Simulation summary

compound  case  method  remark  result
C on O's site with added H near the interface of amorphous Al2O3 on β-Ga2O3(-201)  3.4 Å into the β-Ga2O3 from interface 1  r²SCAN  one site in one model; the same calculation in HSE06 missed its lab check  (+1/-1) trap energy level above the β-Ga₂O₃ valence band (ET − EV) 1.82 eV
an O vacancy near the interface of amorphous SiO2 on β-Ga2O3(-201)  1.0 Å into the β-Ga2O3 from interface 1  r²SCAN  one site in one model; a metastable level in HSE06; the same calculation in HSE06 missed its lab check  (+1/0) trap energy level above the β-Ga₂O₃ valence band (ET − EV) 1.40 eV